First-principles data

DFT-PBEsol predicts that Hg5STe4 (Imm2) has an a-axis lattice constant of 4.531 angstrom, a lattice parameter b of 22.64 angstrom, a cell parameter along the c axis of 6.353 angstrom, a calculated density of 7.874 g cm⁻³, a mean nearest-neighbour distance of 2.707 angstrom and a min. internuclear distance of 2.563 angstrom.

DFT (LDA) gives a (112̄0) slab of silver gallium oxide (P3m1) (film thickness 4.6 Å) a surface energy γ of 0.47 J/m^2.

PBEsol+D3(BJ) predicts that Na₂MgSe₂ (P4̄m2) has a computed energy gap of 2.44 eV.

DFT-PBEsol gives the Mg_{Sb} defect (next to 3 Sb and 3 Te) in Ge₂BiSb₃Te₈ (P1) (1 of 6 replaced) an a-axis lattice constant of 4.190 angstrom, a lattice parameter b of 7.289 angstrom, a cell parameter along the c axis of 13.58 angstrom, a ⟨d⟩ from the doped site to its 6 NNs of 3.001 angstrom and a change in average atomic volume of -0.541 %.

DFT (LDA) gives a (0 0 1) slab of thorium germanate (I4₁/a) (film thickness 11.5 Å) a conduction band minimum below the vacuum level of 3.29 eV.

MACE-MPA-0 (machine-learned potential) gives K₂Y₂S₃O (Pm) a formation energy from the elements of -2.09 eV per atom.

DFT-PBEsol gives a (0 0 1) slab of Ni₂GeSi (P2₁/m) (film thickness 5.7 Å) a near-Fermi-level density of states (DOS, window half-width ≈ 0.2 eV) of 0.564 states/eV per atom.

DFT-PBE gives a (112̄0) slab of Ga₂AlB₂P₅ (R3m) (film thickness 7.2 Å) a surface energy γ of 0.54 J/m^2.

PBEsol+D3(BJ) predicts that a (1 0 0) slab of Ga₂AlSb₃ (Imm2) (film thickness 4.3 Å) has an ionization potential (IP) of 4.83 eV.

DFT-PBE predicts that the N_{C} defect (4-fold site) in SnSi₂C₃ (Imm2) (1 of 15 replaced) has a substitution energy of -0.60 eV.

DFT-PBEsol gives HfSnGeSiO₈ (Imm2) a calculated density of 6.932 g cm⁻³, a mean nearest-neighbour distance of 1.864 angstrom, an a-axis lattice constant of 6.454 angstrom, a lattice parameter b of 6.465 angstrom, a cell parameter along the c axis of 6.038 angstrom and a mean separation ⟨d⟩ between tin and its 6 closest neighbors of 2.052 angstrom.

rev-vdW-DF2 predicts that WMo₃Te₅Se₃ (Pm) (remark: doubtful) has an electron effective mass m* of 0.54 m0.

DFT (LDA) predicts that the (11-20) surface of CoAuAl3 (P3m1) (4.1 Å film) has a workfunction of 4.80 eV.

optB88-vdW gives a sheet of ZrSeTe (P3m1) (1 layer) (remark: doubtful) a workfunction of 5.02 eV.

PBE+D3(BJ) gives the Ge_{Bi} defect in BiAl₃O₆ (R3) (1 of 4 replaced) a total magnetic moment per cell of 1 μ_B and a maximum spin magnetic moment on a single atom of 0.287 μ_B.

AM05 predicts that N substituting for S in LaSO (Cmce) (12.5% N) (remark: doubtful) has a total magnetic moment per cell of 1 μ_B.